tetragonal intermetallic Y₄Rh₃Pt (space group P4/mmm)
functional: PET-MAD-S 1.6 (machine-learned potential)
lowest ω_opt(Γ) (< 0 if imaginary): 72.22 cm-1